DFT results

[HSE06] NbCoNiAl(1 1 0) slab (#216), thickness t = 6.3 Å (remark: doubtful): WF = 4.55 eV
[HSE12s+SOC] Ta3Ru2Al(1 1 0) slab (#123), thickness t = 8.4 Å: WF = 4.57 eV
[r2SCAN] SrRhZn, (100)-cut slab, thickness: approx. 9 Å, indexing: ordered cell, substitution: Co for outermost Rh: WF = 3.01 eV
[PBEsol] Y2IrSi2(1 0 0) slab (#127), thickness t = 6.4 Å: WF = 3.47 eV